According to r²SCAN, Mn<sub>2</sub>FeCo<sub>3</sub>Si<sub>2</sub> [Pn-3m, cubic] has an E<sub>form</sub> of -0.39 eV per atom.
At the r²SCAN level, KGdHfO<sub>4</sub> [Pnma, orthorhombic] shows an E<sub>form</sub> of -3.32 eV per atom.
At the r²SCAN level, Li<sub>2</sub>GdHfNb<sub>20</sub>O<sub>32</sub> [P1, triclinic] shows an E<sub>form</sub> of -2.52 eV per atom.
At the r²SCAN level, half-Heusler TiPtGe [F-43m, cubic] shows an E<sub>form</sub> of -0.98 eV per atom.